{"formula": "dimerized Ge(100)-(2×1) slab with one Ge–OH and one Ge–H bond per dimer (all Ge–OH on the same side of the row)", "case": "band of the rock of CH3 bonded to Si (mixed with the antisymmetric Si-C stretch of CH3 bonded to Si; the 3rd highest in wavenumber of 3 such; 3 modes per cell) at the reacting site after the step O-H* + SiMe3(NMe2) → O-SiMe3* + HNMe2, 1.3 nm² cell", "xc": "r²SCAN+rVV10", "remark": "the product may have lower forms", "lower end of the band's harmonic frequency range [cm^-1]": 668, "harmonic wavenumber of the highest mode in the band [cm^-1]": 689}
{"formula": "a-Al₂O₃ (7.2 OH/nm²)", "case": "band of the rock of CH3 bonded to Si (mixed with the antisymmetric Si-C stretch of CH3 bonded to Si; the lower in wavenumber of 2 such; 2 modes per cell) at the reacting site after the step O-H* + SiMe3(NMe2) → O-SiMe3* + HNMe2, 1.1 nm² cell", "xc": "r²SCAN+rVV10", "remark": "such values missed their lab check in r2SCAN+rVV10; one small patch, and a learned potential made the glass; the product may have lower forms", "lower end of the band's harmonic frequency range [cm^-1]": 748, "harmonic wavenumber of the highest mode in the band [cm^-1]": 760, "harmonic IR band position for out-of-plane polarization [cm^-1]": 759, "harmonic frequency for in-plane polarization [cm^-1]": 753}
{"formula": "(2×1)-reconstructed Si(100) surface with each dimer atom capped by a single H", "case": "band of the antisymmetric C-H stretch of CH3 bonded to C (2 modes per cell) at the reacting site after the step Si-H* + Hf(NEtMe)4 → Si-NEtMe* + HfH(NEtMe)3, 1.2 nm² cell", "xc": "r²SCAN+rVV10", "remark": "the product may have lower forms", "lower end of the band's harmonic frequency range [cm^-1]": 3095, "harmonic wavenumber of the highest mode in the band [cm^-1]": 3101}
{"formula": "α-cristobalite SiO₂(101) surface with 4.9 single silanol groups per nm²", "case": "band of the Si-O stretch of OH bonded to Si (mixed with the bend of OH bonded to Si; motion of the slab's own bonds; 3 modes per cell) at the reacting site before the step O-H* + MoOCl4 → O-MoOCl3* + HCl, 1.6 nm² cell", "xc": "r²SCAN+rVV10", "remark": "such values missed their lab check in r2SCAN+rVV10", "lower end of the band's harmonic frequency range [cm^-1]": 891, "harmonic wavenumber of the highest mode in the band [cm^-1]": 921, "harmonic IR band position for out-of-plane polarization [cm^-1]": 920, "harmonic frequency for in-plane polarization [cm^-1]": 904}
{"formula": "AlN(0001) surface with 75% of the surface Al sites terminated by OH and 25% by H₂O", "case": "band of the Al-O stretch of OH2 bonded to Al (mixed with the motion of the slab's own bonds; 2 modes per cell), 1.0 nm² cell", "xc": "r²SCAN+rVV10", "remark": "the slab has an unscreened polarization field; noisy force constants", "lower end of the band's harmonic frequency range [cm^-1]": 599, "harmonic wavenumber of the highest mode in the band [cm^-1]": 608}
{"formula": "β-Si3N4(0001) with 6.0 NH2 and 6.0 NH per nm²", "case": "band of the antisymmetric C-H stretch of CH3 bonded to N (the higher in wavenumber of 2 such; 3 modes per cell) at the reacting site after the step N-H* + SiMe2(NMe2)2 → N-SiMe(NMe2)2* + CH4, 1.5 nm² cell", "xc": "r²SCAN+rVV10", "remark": "such values missed their lab check in r2SCAN+rVV10; the product may have lower forms", "lower end of the band's harmonic frequency range [cm^-1]": 3090, "harmonic wavenumber of the highest mode in the band [cm^-1]": 3102}